First-principles data

- Hf6CN2 in P-31m: LDA (remark: doubtful: it includes the strain energy of another functional's geometry) ΔEf -1.24 eV per atom
- HgZn2O3 in Fdd2: PBEsol ΔEf -1.03 eV per atom
- Ag2Zn3Ga2 in C2/m: r2SCAN+SOC (remark: doubtful: it includes the strain energy of another functional's geometry) ΔEf 0.05 eV per atom
- Hf2MnRh in P4/mmm: PET-OMat-S (machine-learned potential) ΔEf -0.61 eV per atom
- TaGaOBr2Cl2 in P1: r2SCAN+rVV10 (remark: doubtful: it includes the strain energy of another functional's geometry) ΔEf -1.61 eV per atom
- BaRhPdSb2 in P4/nmm: HSE06 (remark: doubtful: it includes the strain energy of another functional's geometry) ΔEf -0.94 eV per atom
- Ta2W4CN5 in P3m1: SevenNet-0 (machine-learned potential) ΔEf -0.38 eV per atom
- RuAl2 in I4/mmm: r2SCAN ΔEf -0.75 eV per atom
- ordered Mg0.5Hg0.5O in C2/c: r2SCAN ΔEf -1.64 eV per atom
- FrNa2Li2CuP2 in C2/m: PBEsol ΔEf -0.36 eV per atom
- La3Al3Si in Imm2: r2SCAN+SOC (remark: doubtful: it includes the strain energy of another functional's geometry) ΔEf -0.57 eV per atom
- Y2FeC2 in C2/m: MACE-MPA-0 (machine-learned potential) ΔEf -0.35 eV per atom